When electrons in the conduction band of Cu$_2$CdGeTeSe$_3$ (Cm) is calculated with HSE06 + spin-orbit coupling, the (PF/τ)_max (300 K) is 2.5 ×10¹⁰ W/(m K² s), the (PF/τ)_max (600 K) is 9.0 ×10¹⁰ W/(m K² s) and the (PF/τ)_max (900 K) is 18 ×10¹⁰ W/(m K² s).

When electrons in AgCuHgSiSe4 (I-4) is calculated with r2SCAN + spin-orbit coupling (remark: The undoped crystal's own electrons and holes change the coefficient by 10 μV/K or more up to 10¹⁸ per cm³ at 600 K and up to 10¹⁹ at 900 K, and the second set's often at heavier doping and lower temperature too. Those values hang on the gap, and on giving electrons and holes the same relaxation time. r2SCAN usually makes a gap too narrow. HSE06 gives these bands a gap of 0.80 eV), the (PF/τ)_max (300 K) is 3.7 ×10¹⁰ W/(m K² s), the (PF/τ)_max (600 K) is 13 ×10¹⁰ W/(m K² s) and the (PF/τ)_max (900 K) is 24 ×10¹⁰ W/(m K² s).

When electrons in the conduction band of La$_6$BO$_6$N$_3$ (Cmcm) is calculated with r2SCAN + spin-orbit coupling, the (PF/τ)_max (300 K) is 4.3 ×10¹⁰ W/(m K² s), the (PF/τ)_max (600 K) is 9.2 ×10¹⁰ W/(m K² s) and the (PF/τ)_max (900 K) is 14 ×10¹⁰ W/(m K² s).

We ran HSE06 + spin-orbit coupling on electrons in the conduction band of Ba$_5$TeSe$_4$ (Immm) and found that its (PF/τ)_max (300 K) is 9.2 ×10¹⁰ W/(m K² s), its (PF/τ)_max (600 K) is 27 ×10¹⁰ W/(m K² s) and its (PF/τ)_max (900 K) is 50 ×10¹⁰ W/(m K² s).